Computed values

With r2SCAN+rVV10, we obtain for free-standing HfO2(111) (rhombohedral R3 parent phase, thickness of 5 cation layers) (indexed on a 5.1 × 5.1 × 5.1 Å cell, 1×2 cell, with 1 × (O²⁻ added on the positive face and O²⁻ taken off on the negative face) per 88 Å² cell, faces named by its polarization as cut) (remark: not checked against measurements; the film left that phase as it relaxed, and what it became depends on the search) a slab energy in excess of the bulk crystal divided by the total area of both surfaces of 1.166 J m-2, an excess energy over the monoclinic bulk crystal (space group P21/c) of 509.8 meV per cation and an E_vac at the face with positive polarisation charge referenced to E_vac at the face with negative polarisation charge of 0.02 eV.
Calculations on a free-standing (101) slab of polar orthorhombic (Pca21) ZrO2 with 8 cation layers (polar axis ∥ c, 1 (O → 2 F)/37 Å² on each face, +/− faces defined by as-cut P) with r2SCAN on r2SCAN+rVV10 geometries (remark: not checked against measurements; the film left that phase as it relaxed, and what it became depends on the search) yield a surface excess energy per unit area, averaged over the top and bottom surfaces and referenced to the crystal and free HF and H2O at 0 K of 0.309 J m-2, a ΔE vs. bulk m-phase (P21/c) and free HF and H2O at 0 K of 139.2 meV per cation, a total-energy change per oxygen atom of the bare film replaced by 2 F, with uptake of HF and release of H2O (exothermic if negative) of -3.686 eV and an E_vac at the face with positive polarisation charge referenced to E_vac at the face with negative polarisation charge of 0.00 eV.
With r2SCAN+rVV10, we obtain for a free-standing (011) slab of polar orthorhombic (Pca21) Hf0.5Zr0.5O2 with 7 cation layers (clean slab, c as the polar axis, Hf layers alternating with Zr layers) (remark: not checked against measurements; includes the effect of the field from its faces' net charge; it may have no barrier to the lower form; only metastable) a slab energy in excess of the bulk crystal divided by the total area of both surfaces of 2.040 J m-2, an excess energy over the monoclinic bulk crystal (space group P21/c) of 720.3 meV per cation and an energy relative to the most stable structure found for this film of 45 meV per cation.